Computed values

| compound | space group | system | method | remark | distance between the Pd-Pd neighbours that the load stretches most (at 17.5% shear strain) [Å] | distance between the Pd-Pd neighbours that the load stretches most (at 21% shear strain) [Å] | distance between the Pd-Pd neighbours that the load stretches most (at 24.5% shear strain) [Å] | distance between the Pd-Pd neighbours that the load stretches most (at 26.6% shear strain) [Å] | distance between the Pd-Pd neighbours that the load stretches most (at 28% shear strain) [Å] | distance between the Pd-Pd neighbours that the load stretches most (at 29.8% shear strain) [Å] |
|---|---|---|---|---|---|---|---|---|---|---|
| palladium monosilicide | Pnma | MnP prototype, b < a < c setting, pure shear stress on (001) along [010], other strains free to relax | DFT-r2SCAN | the structure may change to another form before the highest stress; past the first instability in r2SCAN | 3.439 | 3.530 | 3.551 | 3.556 | 3.565 | 3.575 |